Calculated properties

MgCd2Zn2Te5 (space group Imm2), (010) surface, 8.9 Å film by r2SCAN (remark: doubtful: it includes the strain energy of another functional's geometry) -> surface energy 0.30 J/m²